With r2SCAN, we obtain for ScAs3O9 [Cc] a mean Bader charge (Sc) of 2.22 e, a mean Bader charge (As) of 2.88 e and a mean Bader charge (O) of -1.21 e.
With r2SCAN+rVV10 shifted to the HSE06 gap, we obtain for C20H15NO [P-1] a refractive index at long wavelengths of 2.00, an electronic permittivity of 4.01, a refractive index at 589 nm of 2.17, a birefringence at long wavelengths of 0.590, a birefringence at 589 nm of 0.756 and a Abbe number of 6.1.